Simulation summary

Task: estimate the ωB97M-V//ωB97X-D3(BJ) result for the gas-phase ligand exchange Ni(tmeda)Cl2 + SiH3N(CH3)2 → Ni(N(CH3)2)(tmeda)Cl + SiH3Cl (tmeda: tetramethylethylenediamine) (remark: not checked against measurements).
Answer: reaction enthalpy at 298 K 109.7 kJ/mol, Gibbs energy of reaction at 100 °C and 1 bar 115.3 kJ/mol, Gibbs energy of reaction at 200 °C and 1 bar 117.1 kJ/mol, Gibbs energy of reaction at 300 °C and 1 bar 118.9 kJ/mol and Gibbs energy of reaction at 400 °C and 1 bar 120.8 kJ/mol

Task: estimate the r2SCAN-D4//ωB97X-D3(BJ) result for Rh(hfac)(CO)2 + NH3 → RhH(hfac)(NH2)(CO)2 (gas phase, oxidative addition) (hfac: hexafluoroacetylacetonate) (remark: the same calculation in ωB97M-V missed its lab check on transition metals' reaction enthalpies).
Answer: reaction enthalpy at 298 K 90.5 kJ/mol